| formula | space group | method | remark | formation energy from the elements [eV/atom] |
|---|---|---|---|---|
| AuCaSnY | No. 216 | rev-vdW-DF2 | doubtful: it includes the strain energy of another functional's geometry | -0.78 |